HSE06 hybrid DFT predicts that Ba1 O3 Sb1 in No. 148 (under biaxial strain of -1.5% in the (11-20) plane) has a mean atomic volume of 15 Å³ per atom. DFT-LDA predicts that Ga1 Ru1 Sr1 in No. 129 has a mean atomic volume of 22 Å³ per atom.